{"formula": "Nb4Fe2NiPtSn4", "sg": "No. 82", "xc": "GGA-PBEsol", "elastic stiffness c33 [GPa]": 289.4, "elastic stiffness c44 [GPa]": 68.80, "Voigt-Reuss-Hill Poisson ratio ν_VRH": 0.309, "speed of sound (longitudinal, polycrystalline) [km/s]": 5.361, "isotropic aggregate V_S [km/s]": 2.817, "θ_D^el [K]": 358.2}
{"formula": "BI3", "sg": "No. 176", "case": "pressure: 8 GPa", "xc": "HSE06+D3", "elastic stiffness c33 [GPa]": 67.22, "elastic stiffness c44 [GPa]": 16.17, "Voigt-Reuss-Hill Poisson ratio ν_VRH": 0.273}